Computed values

- InGaZnO4 in a low-density amorphous state at 5.53 g/cm³, O atom (bonded to 1 Ga and 2 Zn; 3.90 Å from the defect) at an O vacancy holding two H (charge +2; as one H on metal and a hydroxyl; the missing O was bonded to 4 In; nearest metals In at 2.3 Å, In at 2.3 Å, In at 2.3 Å, In at 2.6 Å and Ga at 3.6 Å): HSE06 on r2SCAN geometries (remark: such values missed their lab check; a learned potential made the glass) quadrupole coupling C_Q of ¹⁷O 5.53 MHz